Computed values

[HSE06] amorphous Y2O3, interstitial Ni, mean over sites (remark: this method missed its lab check; a learned potential made the glass; only 2 of 5 sites gave a value): vertical level below conduction band (charge +1 to 0) = 0.09 eV
[r²SCAN+U shifted to the HSE06 gap] TlCeCr2O8 [C2/m]: computed onset above band gap = 2.58 eV, onset of direct absorption at 10 per μm = 4.66 eV, direct absorption at 589 nm = 0.20 per μm, efficiency of an ideal solar cell 0.5 μm thick by direct absorption = 2.4 %